First-principles data

1. parallel bilayer of Bi2Se3 in AbCaB CaBcA stacking, sites lettered from the bottom, anions in capitals: r2SCAN+rVV10 (remark: not checked against measurements) valence band maximum at 0.05 of the way from Γ to M relative to the upper vacuum level -5.877 eV, layer 1 character of the valence-band maximum (bottom layer = 1) 50 %, layer 2 character of the valence-band maximum (bottom layer = 1) 50 %, vacuum-aligned CBM at the Gamma point (top-side vacuum reference) -5.028 eV, layer 1 contribution to the CBM (layers counted from the bottom) 50 %, layer 2 contribution to the CBM (layers counted from the bottom) 50 %
2. β-Ga₂O₃ (010) surface without adsorbates, C atom (bonded to 3 H and Si; C-Si 1.88 Å) of intact adsorbed SiMe2(NMe2)2, coverage 0.73 per nm²: r2SCAN+rVV10 (remark: the surface is metastable, as it has a lower form; at best metastable, as a reacted form is lower) C–H bond length 1.09 Å, z − z(top heavy atom of the adsorbate-free surface) 4.4 Å